Compound & Symmetry & Functional & Result \\
\hline
Nb2WO8 & Cm & PET-OMat-S (machine-learned potential) & lowest zone-center optical phonon frequency (negative if imaginary) 40.75 cm-1 \\
CeCuHf2N4 & Cmcm, #63 & HSE06 & electronic density of states near the Fermi level (within about 0.4 eV) 0.102 states/eV per atom; spin polarization around the Fermi energy 51.35 %; largest local spin magnetic moment μ_spin 0.747 Bohr magnetons \\